First-principles data

| Compound | Symmetry | System | Functional | Remark | Principal ⁹¹Zr hyperfine value (smallest in size) [MHz] | Principal ⁹¹Zr hyperfine value (middle in size) [MHz] | Principal ⁹¹Zr hyperfine value (largest in size) [MHz] |
|---|---|---|---|---|---|---|---|
| HZO (HfZrO₄) | Pc, monoclinic | complex of a La dopant on a Hf site and an Al dopant on a Hf site, polar orthorhombic phase, Hf and Zr in alternate (001) planes, charge -1, spin 1/2, about C1 symmetry, nucleus: Zr with 7 O at 2.02 to 2.28 Å, 2.28 Å from the atom with the most spin | HSE06 | this charge is never the stable one; the isotropic part is numerically unsure by about 3 MHz; the isotropic part lacks core polarization | 5.65 | 6.06 | 6.86 |
| zircon-type ZrSiO₄ | - | complex of an O vacancy and a F dopant on an O site, charge -2, spin 1/2, about Cs symmetry, nucleus: Zr with 7 O at 2.23 to 2.79 Å and 1 Si at 2.52 Å, with the most spin | HSE06 | hardly checked against measurements for such a metal; much of the isotropic part may be the PAW potential's error; the isotropic part is numerically unsure by about 3 MHz; the orbital term is left out, and may be large; the isotropic part lacks core polarization | 59.7 | 68.7 | 115 |